{"formula": "tetragonal LiNbPt2", "sg": "No. 123", "case": "+1% (001) biaxial strain", "xc": "r2SCAN meta-GGA", "a [Å]": 2.906, "cell parameter along the c axis [Å]": 6.892, "volumetric mass density [g/cm^3]": 13.98, "average nearest-neighbor distance ⟨d_NN⟩ [Å]": 2.633, "shortest Li–X distance (X in the first shell) [Å]": 2.581, "largest Li–ligand distance in the first coordination shell [Å]": 2.906}
{"formula": "L12 Pd3Sn", "sg": "No. 221", "case": "-1.5% (111) biaxial strain", "xc": "r2SCAN meta-GGA", "a [Å]": 3.986, "volumetric mass density [g/cm^3]": 11.49, "average nearest-neighbor distance ⟨d_NN⟩ [Å]": 2.791, "shortest Sn–X distance (X in the first shell) [Å]": 2.791, "largest Sn–ligand distance in the first coordination shell [Å]": 2.845, "strain perpendicular to the (111) plane [%]": 1.329, "measured": "unstrained Pd3Sn (cubic (fcc), Pm-3m): a = 3.97 Å"}
{"formula": "CaCuGa6", "sg": "P4/mmm", "case": "at 5 GPa", "xc": "r2SCAN meta-GGA", "a [Å]": 4.234, "cell parameter along the c axis [Å]": 7.680, "volumetric mass density [g/cm^3]": 6.295, "average nearest-neighbor distance ⟨d_NN⟩ [Å]": 2.544, "mean Cu-site bond distance (CN = 8) [Å]": 2.482}
{"formula": "trigonal CMo2N3Nb2", "sg": "No. 156", "case": "ε_[0001] = +1.2%, uniaxial", "xc": "r2SCAN meta-GGA", "a [Å]": 2.913, "cell parameter along the c axis [Å]": 11.64, "volumetric mass density [g/cm^3]": 8.384, "average nearest-neighbor distance ⟨d_NN⟩ [Å]": 2.182, "shortest N–X distance (X in the first shell) [Å]": 2.146, "largest N–ligand distance in the first coordination shell [Å]": 2.336}